First-principles data

At the r2SCAN level, HfCoNi2 (P4/mmm) shows a bulk modulus B0 of 193 GPa.
At the r2SCAN level, Zn6Pt5 (Immm) shows a bulk modulus B0 of 163 GPa.
According to r2SCAN, Pt2PdLaSi2 (P-3m1) has a bulk modulus B0 of 148 GPa.
According to r2SCAN, NiGeP (Pmn21) has a bulk modulus B0 of 133 GPa.
According to r2SCAN, Ru4CeB4 (I41/acd) has a bulk modulus B0 of 261 GPa.
At the r2SCAN level, Zn4La5Ba (P4/mmm) shows a bulk modulus B0 of 30 GPa.
At the r²SCAN+U+rVV10 level, CdCl2-type nickel dichloride shows a bulk modulus B0 of 31 GPa. Measurements on it find a bulk modulus of 25.3 GPa.
At the r²SCAN+U level, MnLa3O6 (Cmc21) shows a bulk modulus B0 of 107 GPa.
According to r2SCAN, Pt6SnTe2 (I4mm) has a bulk modulus B0 of 145 GPa.
At the r2SCAN level, ZnV2 (Fmmm) shows a bulk modulus B0 of 164 GPa.
According to r2SCAN, Sc3RuC4 (Immm) has a bulk modulus B0 of 193 GPa.
At the r2SCAN level, Ti3CAsN (P-3m1) shows a bulk modulus B0 of 210 GPa.